Computed values

- orthorhombic Ni3Cu3V2 [Pmmm], +1.2% [010] uniaxial strain: PET-OMat-S (machine-learned potential) (remark: doubtful: it relaxed to a cell whose proportions differ from the given one's by over 8%) volume 12.1 Å³ per atom
- cubic Ru2CoSb [Fm-3m]: PBEsol lowest optical phonon at the zone centre (negative if imaginary) 186.4 cm⁻¹
- W2HfVN4 [R3m]: r2SCAN-L net moment 0.11 μB per atom
- Mg2HgO3 [P2/m], on the lattice of Mg2CdO3: r2SCAN mean distance to the nearest neighbour 2.154 Å, mean distance from the Hg site to its 6 nearest neighbours 2.294 Å
- HfSeTe [Immm], at 4.5 GPa: optB86b-vdW (remark: doubtful: so small a gap may close between the k-points) theoretical band gap 0.05 eV
- Pt5Cu7 [Cm], +1.5% biaxial strain in the (001) plane: r2SCAN longest distance from Pt to its first shell of neighbours 2.791 Å, strain normal to the (001) plane -2.283 %
- monoclinic Al2Mg3SiO8 [Cm], -0.5% (010) biaxial strain: PET-MAD-S 1.6+D3(BJ) (machine-learned potential) volume 9.8 Å³ per atom
- orthorhombic AlGa2B2N5 [Imm2], under +3.6% shear between [010] and [001]: HSE06 theoretical smallest direct gap 4.202 eV, median energy of the optical transitions 10.61 eV
- tetragonal SnRh2U2 [P4/mbm], +4.5% (001) biaxial strain: PBEsol strain normal to the (001) plane -5.620 %
- CaTiP2O8 [C2/m], +2.4% biaxial strain in the (100) plane: r2SCAN lattice constant a 7.871 Å, lattice constant b 5.355 Å, lattice constant c 7.174 Å, density 3.052 g/cm³, mean distance to the nearest neighbour 1.629 Å, shortest distance from P to its first shell of neighbours 1.501 Å
- Pb3SnTe3S [Cm]: PET-OMAD-S (machine-learned potential) energy of formation -0.38 eV per atom
- Cs2FeSe2O6 [R-3m]: PBEsol (remark: without LO-TO splitting) top optical phonon 733 cm⁻¹
- WCd6 [Fm-3m]: optB88-vdW volume 21.7 Å³ per atom
- cubic SnInSb [F-43m]: HSE06 density of states within about 0.2 eV of the Fermi level 0.598 states/eV per atom, mean Fermi velocity 10.53 10⁵ m/s
- monoclinic Al5NbTi6 [P2/m]: BLYP theoretical band gap 0.00 eV
- hexagonal InAu3Cu3Ag [P-6m2], at 6 gigapascals: optPBE-vdW density of states within about 0.2 eV of the Fermi level 0.225 states/eV per atom